HfZrMo4O16 [C2/m]; SG4 (remark: doubtful: it includes the strain energy of another functional's geometry); energy of mixing from ZrMo2O8 and HfMo2O8 in the C2/m structure: 0.018 meV/atom